Simulation summary

Compound; Space group; System; Functional; Remark; Result; experiment
MgSn5O6; Cm; -; PBE+D3(BJ); doubtful; static dielectric constant 18; -
GeSiN2O; P21; +2.4% biaxial strain parallel to (001); GLLB-SC; doubtful; hole mass (harmonic mean over directions) 6.105 m_e; -
Ti2Si3C5; P3m1; -0.5% strain applied along the [0001] axis; DFT (LDA); doubtful; electron effective mass 0.90 m_e; -
Au; Fm-3m; -; LAK; -; "Poisson's ratio (Hill average) 0.442; longitudinal speed of sound in a polycrystal 2.620 km/s; transverse speed of sound in a polycrystal 0.846 km/s; elastic Debye temperature 106.9 K"; Poisson's ratio = 0.42 (fcc), longitudinal speed of sound = 3.25 km/s, transverse speed of sound = 1200 m/s (293 K, hard-drawn), Debye temperature = 162 K (fcc)
GaBAsSb; Pmm2; -; DFT-PBEsol; doubtful; density of states within about 0.2 eV of the Fermi level 0.068 states/eV per atom; -
GaVGe2; R3m; with the lattice vectors of InVGe2; DFT-PBEsol; -; "mean distance to the nearest neighbour 2.585 Å; mean distance from the Ga site to its 13 nearest neighbours 3.140 Å"; -
cubic perovskite RbZnF3; Pm-3m; +1.5% biaxial strain parallel to (111); PW91; doubtful; hole mass (harmonic mean over directions) 1.171 m_e; -
Mg3Cr2Si; Fd-3m; -; DFT-PBE; -; lattice constant a 11.79 Å; -